Within PBEsol, a neutral O vacancy in a sheet of ScOBr (supercell size: 24 atoms) is found to have a thickness d from the bottommost to the topmost atom of 5.806 Å, a mean outward relaxation of the nearest neighbours around the defect of 0.038 Å and a largest displacement of a host atom of 0.060 Å.